First-principles data

Calculations on F on O's site in amorphous InGaZnO4 of low density (4.75 g/cm³) (mean over sites) with r²SCAN (remark: a learned potential made the glass; not checked against measurements) yield a Fermi level, counted upwards from the conduction band minimum, at which the ion takes two electrons and parts into a neutral O vacancy and a distant ion (charge +1) of 0.45 eV.